- Ti<sub>3</sub>GeC<sub>2</sub> MAX phase: DFT (r2SCAN) resistivity times mean free path along worst axis 17.0 ×10⁻¹⁶ Ω m²
- BaLaCu<sub>10</sub> in #47: DFT (r2SCAN) resistivity times mean free path along worst axis 20.6 ×10⁻¹⁶ Ω m²